Computed values

formula, space group, method, lowest optical phonon at the zone centre (negative if imaginary) [cm⁻¹]
Ti3TaN2, Imm2, PET-OMat-S (machine-learned potential), 144.5